| crystal | symmetry | theory | remark | result |
|---|---|---|---|---|
| aluminate sodalite Cd4Al6O12S | - | hybrid DFT (HSE06) | - | computed band gap 4.36 eV |
| LiWN2H3 | P-6m2 | hybrid DFT (HSE06) | - | computed band gap 2.52 eV |
| La3AlO | Pm-3m, no. 221 | r²SCAN+rVV10 | - | volume 25.3 Å³ per atom |
| LiMgGe | F-43m, no. 216 | DFT-PBEsol | - | volume 20.4 Å³ per atom |
| RbSb4F13 | I4/m, no. 87 | HSE06+D3 | - | computed least direct gap 6.26 eV; density 4.58 g/cm³; energy above competing phases 74 meV/atom |
| MoGeSi | I4mm, no. 107 | r²SCAN+rVV10 | - | formation energy -0.29 eV per atom |
| Ca2PtAuAs2 | P-6m2, no. 187 | r²SCAN+rVV10 | - | formation energy -1.04 eV per atom |
| PbCl2 | Fm-3m, no. 225 | r²SCAN+rVV10 | without LO-TO splitting | highest zone-center phonon frequency 185 cm⁻¹ |